Simulation summary

Mo₂CrTe₂Se₄ (Pc) by HSE06 → computed band-gap energy 0.00 eV